Experimentally, TiC (Fm-3m) has a Poisson's ratio of 0.19 (ceramic, 298 K, hot-pressed, pulse echo overlap), a longitudinal speed of sound of 10.03 km/s (298 K), a transverse speed of sound of 6.1 km/s (ceramic, 96% dense, pulse-echo ultrasonic) and a Debye temperature of 929 K (300 K).
Task: estimate the r2SCAN result for rock-salt TiC [Fm-3m].
Answer: Poisson's ratio (Hill average) 0.203, longitudinal speed of sound in a polycrystal 10.33 km/s, transverse speed of sound in a polycrystal 6.303 km/s and elastic Debye temperature 956.6 K